short-circuited Ru(0001)/ZrO₂(111)/Ru(0001) capacitor with a polar Pca2_1 film, 6 cation planes thick, hcp Ru strained to fit the film, abrupt single-domain model, polarization counted from cubic fluorite, with 1/2 O added for each outermost cation at its top interface, polarized away from the top interface / TASK on r²SCAN+rVV10 geometries (remark: not checked against measurements) / out-of-plane electric field in the film (negative if it opposes the polarization): -1.8 MV/cm
gallium monoarsenide [F4̄3m], Zn interstitial at the Ga core of the perfect 60° dislocation, Burgers vector 1/2⟨110⟩, line along ⟨110⟩, glide plane (111), core structure: glide set, with a 5/7 ring and a single period, one defect per 16.0 Å of line / HSE06 on r²SCAN geometries (remark: the same calculation in r2SCAN missed its lab check in Si; the core shifts or is rebuilt, so it depends on the defects' spacing) / binding energy to the dislocation (positive if they attract, Fermi level 0.17 eV above the valence band): 0.29 eV / binding energy to the dislocation (positive if they attract, Fermi level 1.08 eV above the valence band): 2.13 eV
Ga₂O₃ in the amorphous state, O atom (bonded to 2 Ga; 2.67 Å from the defect) at interstitial H (charge -1; as a hydroxyl; nearest metals Ga at 2.3 Å, Ga at 2.3 Å, Ga at 2.4 Å, Ga at 2.5 Å and Ga at 2.9 Å) / r²SCAN (remark: not checked against measurements; a learned potential made the glass; metals trap two of the electrons; includes a lasting rearrangement of the glass; without the cell's charged background, about 0.2 eV higher per unit of positive charge; with the core hole its sign may differ) / initial-state O 1s binding-energy shift (relative to its element's mean in the defect-free film): -0.24 eV / initial-state O 1s binding-energy shift (relative to the same atom without the defect): 0.12 eV
elemental silicon, Coᵢ-Ga_Si complex, charge 0, spin 1, about C3v symmetry, nucleus: Si with 4 Si at 2.35 to 2.36 Å, 4.55 Å from the atom with the most spin, mean of 3 alike / PBEsol on HSE06 geometries (remark: the isotropic part lacks core polarization) / isotropic ²⁹Si hyperfine coupling a: -2.48 MHz / axial ²⁹Si hyperfine coupling b (A∥ = a + 2b): -0.68 MHz